optB88-vdW//rev-vdW-DF2 predicts that Sc(Me-amd)Cp2 adsorbed on Al/Sc-terminated Al3Sc(111) precovered with 15.3 Al per nm² (2.03 nm² cell, Me-amd: N,N'-dimethylacetamidinate) (remark: the same calculation in rev-vdW-DF2 missed its lab check on clean surfaces; the surface itself rearranges; the layer rearranges into a higher form than its reference, and a lower one may exist; the clean surface was searched harder than the layer) has a change in adsorption energy relative to the clean surface (positive = weaker binding) of 0.10 eV. HISS gives a missing La atom in rhombohedral lanthanum aluminate (net spin 4 μB at charge +1 and 3 μB at charge 0) (remark: the spin is unsure) a mass-weighted structural difference ΔQ = (Σ m$_i$ ΔR_i²)^½ between charge states +1 and 0 of 3.25 amu^½ Å and a maximum displacement of any atom between the q = +1 and q = 0 geometries of 0.25 Å. r²SCAN with HSE06 band edges predicts that the Ar interstitial in cubic strontium titanate (with the pure elements as reservoirs) (remark: a lower state may be missing; not checked against measurements) has a defect formation enthalpy with the Fermi energy at midgap of 6.74 eV and a ground-state defect charge for E$_F$ − E$_V$ = E$_g$/2 of 2 e. RPBE on rescaled r²SCAN geometries predicts that a suspended 0.84 nm diameter [110]-oriented nanowire of ditantalum silicide (Ta$_2$Si) (I4/mcm, no. 140) (30 atoms per repeat, as Ta20Si10, 300 K, current along the wire) (remark: not checked against measurements; partly reconstructed from the ideal cut) has a ballistic conductance for a Fermi level shift of -0.2 eV of 1.76 G₀, a ballistic conductance for a Fermi level shift of -0.1 eV of 1.57 G₀, a ballistic conductance for a Fermi level shift of +0.1 eV of 2.18 G₀ and a ballistic conductance for a Fermi level shift of +0.2 eV of 2.00 G₀. RPBE//rev-vdW-DF2 predicts that Al(CH3O)Cl adsorbed on Al-terminated D023-ZrAl3(110) (remark: the same calculation in rev-vdW-DF2 missed its lab check) has an E$_f$ [Al(s)/CH$_4$(g)/H$_2$O(g)/HCl(g)/H$_2$(g) references] of -1.60 eV. HSE06 gives an N vacancy with added H near the interface of Si3N4 on Si(001) (3.7 Å into the amorphous Si3N4 from interface 1) (remark: one site in one model; not checked against measurements) a ΔE$_{rxn}$ for passivation (ref. molecular H$_2$, E$_F$ at Si midgap, neg. = exothermic) of -0.81 eV. r²SCAN+rVV10 predicts that the band of the skeletal bend at CH bonded to two C and two Mo (2 modes per cell) at the reacting site after the step RuCp2 → Ru(C5H5)* + C5H5* on pristine Mo(110) (1.1 nm² cell) (remark: such values missed their lab check in r2SCAN+rVV10; the product may have lower forms) has a lowest harmonic frequency in the band of 566 cm-1 and an ω$_{harm}$ (highest mode of the band) of 573 cm-1. r²SCAN on r²SCAN+rVV10 geometries predicts that the reaction La-O + H2 → La-H + H-O of one molecule with one La-O bond in amorphous La2Si2O7 (at the bond with the lowest transition state found) (remark: barely checked against measurements; a learned potential made the glass; probably about 0.2 eV too low, to judge by coupled cluster on molecules; the search is unsure in glasses with a metal; the attacked bond doesn't fully break; includes the molecule's move from another atom, where it may react more easily) has a reaction barrier measured from the molecule's most stable state beside the bond of 0.34 eV. r²SCAN on r²SCAN+rVV10 geometries predicts that a Si atom (bonded to 3 H and N, and to N of the surface) of intact adsorbed trisilylamine on bare cubic TaN(100), distorted (coverage 0.65 per nm²) (remark: the thin slab distorts; the surface is metastable, as it has a lower form; at best metastable, as a reacted form is lower; a bond of the surface opens) has a Si Bader charge (ground state) of 2.81 e, a q$_{Bader}$(Si) with the core hole (hole charge included) of 2.14 e and a Bader electron gain ΔN of the adsorbate in response to core ionization (overestimates the transferred charge) of 0.76. PBEsol predicts that the Pt interstitial in A-type lanthanum oxide (in the lowest form on its migration path) (remark: a rival form or path lies close; not checked against measurements) has a relaxation volume ΔV$_{rel}$ of the 0 charge state of 27.3 Å3. r²SCAN with HSE06 band edges gives interstitial Ta in MgZn7Se8 (F-43m) (an ordered alloy, in the growth that favours it most, with chemical potentials relative to the elements of -0.06 eV for Ta) (remark: a lower state may be missing; not checked against measurements) a formation energy E$_f$ of the defect with charge +2 for a Fermi level at the top of the valence band of 1.01 eV, a formation energy E$_f$ of the defect with charge +1 for a Fermi level at the top of the valence band of 2.98 eV, a formation energy E$_f$ of the defect with charge -1 for a Fermi level at the top of the valence band of 8.06 eV and a defect formation enthalpy with the Fermi energy at midgap of 3.51 eV. r²SCAN ΔSCF predicts that the S–Sb complex (S$_{\mathrm{Ge}}$–Sb$_{\mathrm{Ge}}$) in germanium (Ge) (at the measured lattice, charge +1, atom: Ge with 1 S at 2.39 Å and 3 Ge at 2.44 to 2.47 Å, 2.4 Å from the defect) (remark: such values missed their lab check; one k-point can split like atoms by about 0.3 eV) has a Ge 2p initial-state CLS vs. defect-free bulk of 0.70 eV. HSE06 ΔSCF gives a Si atom (bonded to 1 H at 1.47 Å, 2 O at 1.63 to 1.64 Å and 1 N at 1.72 Å; bonded to the added H; 1.8 Å into the amorphous SiO2 from the interface at the Si face (0001) of 4H-SiC) at an O vacancy with added H (charge -1; 1.6 Å into the amorphous SiO2 from the interface at the Si face (0001) of 4H-SiC) in a stack of nitrided SiO$_2$ on the (0001) and (000-1) faces of 4H-SiC (remark: atoms' shifts narrowly missed their lab check; one small model of the interface; a lower structure may be missing; the frozen core made Si's shifts 12% too large in test molecules) a Si 2p binding energy shift with respect to the same atom without the defect of -1.09 eV. LDA predicts that rutile-type TiO$_2$ with 2 Y and 1 Mo substituted on the Ti sublattice per 16-formula-unit cell (lowest arrangement found, stress-free, space group P1, the ideal rutile cell's axes a ≤ b) (remark: the same calculation in r2SCAN+rVV10 missed its lab check; the rutile cell is partly reconstructed; the rutile cell can't hold a distortion that may lower it; the cell is polar, so this may be a frozen ferroelectric's response; undoped rutile TiO2 comes out much too soft) has a wavenumber of the soft transverse optical phonon polarised along a of 82 cm-1, a soft-mode frequency ω$_s$ in the b direction of 82 cm-1, a soft-mode wavenumber along c of 57 cm-1, a relative contribution of the soft mode to the lattice dielectric constant along a of 0.14, a soft-mode share of the b-axis lattice permittivity of 0.10 and a soft-mode dielectric strength normalised to the sum over all polar phonons (E ∥ c) of 0.14. rev-vdW-DF2//r²SCAN+rVV10 predicts that the ligand transfer F* + AlCl2(CH3) → Cl* + AlFCl(CH3), which hands Cl to a top Ga atom (originally bonded to 3 F and 2 O) on fluorinated β-Ga$_2$O$_3$(010) with 11.6 F/nm² (1.37 nm² cell) (remark: not checked against measurements; the surface is metastable, as it has a lower form) has a lowest bound-state energy found, referenced to the separated reactants of -2.82 eV and a reaction energy from the deepest bound state found to the separated products of 2.18 eV. r²SCAN+rVV10//rev-vdW-DF2 gives the reaction Ni(acac)2* → Ni(CH3C(O)CHC(CH2)O)(acac)* + H* on Ni/Si-terminated NiSi(111) precovered with 3.9 I per nm² (1.54 nm² cell, acac: acetylacetonate) (remark: the same calculation in rev-vdW-DF2 missed its lab check on clean surfaces' barriers; it binds differently on the clean surface) an E$_{TS}$(covered) − E$_{TS}$(clean), both relative to the gas phase of 1.60 eV. G0W0@ωB97X-D3(BJ)//ωB97X-D3(BJ) predicts that gaseous NiO(OH) (name: hydroxooxonickel) (remark: not checked against measurements) has a binding energy of occupied level 1 counted down from the HOMO, degenerate levels counted once of 11.1 eV, a binding energy of occupied level 2 counted down from the HOMO, degenerate levels counted once of 11.1 eV, a binding energy of occupied level 3 counted down from the HOMO, degenerate levels counted once of 11.4 eV, a binding energy of occupied level 4 counted down from the HOMO, degenerate levels counted once of 11.5 eV, a binding energy of occupied level 5 counted down from the HOMO, degenerate levels counted once of 11.6 eV and a binding energy of occupied level 6 counted down from the HOMO, degenerate levels counted once of 11.6 eV. r²SCAN+rVV10 predicts that the reaction Ge-Se + CH3OH → Ge-OCH3 + H-Se of one molecule with one Ge-Se bond in amorphous GeSe (at one 2.42 Å bond picked as typical, with the attacked Ge bonded to 3 Se and 1 Ge, and the leaving Se to 2 Ge at an angle of 93° to the bond, at the transition state) (remark: a learned potential made the glass; leaves out any barrier to the bond's final parting; a higher saddle may lie on the way) has a Bader charge on the attacked Ge atom of 0.89 e, a net atomic charge of the leaving Se from Bader analysis of -0.36 e, a Bader charge on the O atom of the molecule of -1.20 e and a q$_{Bader}$(transferred H) of 0.21 e. r²SCAN on HSE06 geometries predicts that the Ge–vacancy complex (Ge$_{\mathrm{Al}}$–v$_{\mathrm{Al}}$) in aluminum nitride (AlN) (charge -1, spin 1/2, about Cs symmetry, nucleus: N with 3 Al at 1.87 Å, with the most spin) has a ¹⁴N quadrupole coupling constant e²qQ/h of 4.75 MHz and an atomic spin population (Voronoi partitioning) of 0.726 electrons. HSE06 ΔSCF on r²SCAN geometries gives the Y–vacancy complex (Y$_{\mathrm{Ge}}$–v$_{\mathrm{O}}$) in alpha-quartz germanium dioxide (charge +1, atom: Y with 4 O at 2.05 to 2.94 Å, part of the defect) (remark: such values missed their lab check, which had only other elements) an Y 3d BE shift referenced to the yttrium-on-germanium defect with charge -1 of 2.42 eV. optB88-vdW//rev-vdW-DF2 gives the reaction Si2Cl6* → 2 SiCl3* on Co/Si-terminated CoSi(100) precovered with 6.8 Cl per nm² (1.17 nm² cell) (remark: the same calculation in rev-vdW-DF2 missed its lab check on clean surfaces' barriers; the layer rearranges into a higher form than its reference, and a lower one may exist; only an estimate, as no saddle converged; it binds differently on the clean surface) an E$_{TS}$(covered) − E$_{TS}$(clean), both relative to the gas phase of 4.57 eV. PW6B95-D3(BJ)//ωB97X-D3(BJ) predicts that the reaction Mo(CH$_2$CHCH$_2$)$_4$(g) + Si$_2$H$_6$(g) → Mo(CH$_2$CHCH$_2$)$_3$(SiH$_3$)(g) + SiH$_3$CH$_2$CHCH$_2$(g) (remark: not checked against measurements; part of the path wasn't followed, so the barrier may be higher) has an enthalpy barrier at 298 K with respect to the free reactants on the singlet potential energy surface of 168.5 kJ mol⁻¹. HSE06-D3(BJ)//r²SCAN+rVV10 predicts that the reaction SiH2(g) + CH3* → CH2(SiH3)* (insertion in a surface bond) at a surface Si atom on otherwise H-saturated 3C-SiC(001)-2×1 slab (a neighbouring Si bears H, 1.52 nm² cell) (remark: not checked against measurements; a structure isn't fully relaxed) has an E$_{TS}$ relative to separated reactants of 0.25 eV. RPBE//r²SCAN+rVV10 predicts that the reaction N-SiHCl2* + NH2 → N-SiCl2* + NH3 (hydrogen abstraction by a radical; following N-H* + SiHCl3 → N-SiHCl2* + HCl; the grafted Si is bonded to one NH of the surface) on (0001) surface of β-Si$_3$N$_4$ covered with NH$_2$ (6.0 nm⁻²) and NH (6.0 nm⁻²) (1.50 nm² cell) (remark: not checked against measurements) has a reaction energy with reactants and products at infinite separation of -1.00 eV, a ΔE$_{rxn}$ from separated reactants to products still adsorbed on the surface of -1.01 eV and an energy of desorption of the volatile reaction product of 0.01 eV.